According to PBEsol, the Co2Hf3Rh(110) surface in P4/mmm (8.9 Å thick film) has a total magnetic moment per atom of 0.03 μB per atom.
According to r2SCAN+D3(BJ), an aluminum atom occupying a vanadium lattice site (Al_V) (4-fold site) in β-O5V2 (1 of 8 replaced) has a net spin magnetization integrated over the cell of 2 μ_B and a largest local spin magnetic moment μ_spin of 0.750 μ_B.
At the evGW@r2SCAN level, Cl6Cs2MgMn in I4/mmm shows a calculated largest eigenvalue gap in the neighborhood of the Fermi level of 6.514 eV and a calculated energy of the lowest unoccupied state relative to the highest occupied state of 6.514 eV.
According to PBEsol, the AgBiSn2(001) surface in P21/m (11.1 Å thick film) has a surface energy of 0.42 J m-2.
According to PET-OMat-S (machine-learned potential), Bi2PtSr6 in P-62m has a C44 of 16.72 GPa, a Poisson's ratio (Voigt–Reuss–Hill average) of 0.272, an aggregate compressional wave velocity VP of 2.891 km/s, an aggregate shear-wave velocity VS of 1.618 km/s and a Debye temperature derived from elastic moduli of 160.7 K.
According to PBEsol, a neutral zinc-site vacancy (V_Zn) in IrO5SrZn in C2/c (relative to the pure elements, supercell of 32 atoms) (remark: doubtful) has an energy of formation of 3.56 eV.
According to PBEsol, Sb substituting for Te (next to 1 Cd and 3 Zn) in CdZn7S6Te2 in Cm (1 in 4) (remark: doubtful) has a net spin magnetization integrated over the cell of 0.331 μ_B and a largest local spin magnetic moment μ_spin of 0.085 μ_B.
According to r²SCAN, a neutral tellurium-on-cadmium antisite (Te_Cd) (next to 4 S) in Cd3S2Te2Zn in Pmm2 (periodic cell with 32 atoms) has a mean outward relaxation of the nearest neighbours around the defect of 0.200 Å and a maximum host-atom displacement of 0.339 Å.
At the r²SCAN level, the (001) surface of Tl2RuCl2Br4 in C2/m (11.6 Å film) shows a surface energy of 0.09 J m-2.
At the LDA level, the (001) surface of InSn in Pmmn (13.4 Å film) (remark: doubtful) shows an electron work function of 4.34 eV.
According to HSE06, a neutral tellurium-on-tin antisite (Te_Sn) in MoSnTe4 in P-6m2 (relative to the pure elements, supercell of 24 atoms) (remark: doubtful: it includes the strain energy of another functional's geometry) has an energy of formation of 0.43 eV.
At the PET-OMat-S (machine-learned potential) level, a neutral S vacancy (site 2 of 5) in Ti2Pt3S5Se5 in P3m1 (45-atom cell, from the pure elements) (remark: doubtful: it includes the strain energy of another functional's geometry) shows an energy of formation of 1.34 eV.